First-principles data

non-crystalline InGaZnO4 formed by cooling at 270 kelvin per picosecond, Zn atom (bonded to 4 O at 1.88 to 2.07 Å), sample 4, generated by quenching, no defect introduced by r2SCAN with semicore states (remark: such values missed their lab check; a learned potential made the glass) -> quadrupole coupling C_Q of ⁶⁷Zn -26.4 MHz